Computed values

formula  space group  case  theory  remark  specific surface energy [J/m^2]
SrCuIn3  I4mm  (100) surface, 6.7 Å film  r2SCAN+SOC  doubtful: it includes the strain energy of another functional's geometry  0.8
TaVN  P3m1  (11-20) slab, 7.5 Å film  HSE06  doubtful: it includes the strain energy of another functional's geometry  3.0
Fe2NiGa  I4/mmm  (100) slab, 3.5 Å film  LDA  doubtful: it includes the strain energy of another functional's geometry  2.7
KVSe2  P63/mmc  (11-20) slab, 3.5 Å film  WC  doubtful: it includes the strain energy of another functional's geometry  0.4
AgCuZn2  I-4m2  (100) slab, 9.3 Å film  PBEsol  -  1.4
Sc2Zn  Pnma  (100) surface, 6.1 Å film  PBEsol  -  1.6
TaRhNiZn  I-4m2  (100) surface, 7.7 Å film  r²SCAN  -  2.4
Ti3InN  C2/m  (010) slab, 6.2 Å film  vdW-DF-cx  doubtful: it includes the strain energy of another functional's geometry  2.0
BiSb3Te6  P21/m  (010) surface, 6.4 Å film  r²SCAN  doubtful: it includes the strain energy of another functional's geometry  0.3
ScAgTe2  P-421m  (001) slab, 18.2 Å film  r2SCAN+D3(BJ)  -  0.5
Y4Ru3Ni  I4/mmm  (100) surface, 4.7 Å film  HISS  doubtful: it includes the strain energy of another functional's geometry  1.6
Ni3AuSb8  R-3  (0001) slab, 10.9 Å film  PET-OMat-S (machine-learned potential)  -  0.9
HfZrB4  P6/mmm  (11-20) slab, 7.9 Å film  optB88-vdW  doubtful: it includes the strain energy of another functional's geometry  3.7
Ca2Ti2SnO8  C2/m  (110) slab, 10.5 Å film  PBEsol  -  0.9
BaMg2AgGa  I4mm  (100) surface, 7.0 Å film  vdW-DF2  doubtful: it includes the strain energy of another functional's geometry  0.6
HfB  Cmcm  (100) slab, 10.5 Å film  PBEsol  -  3.1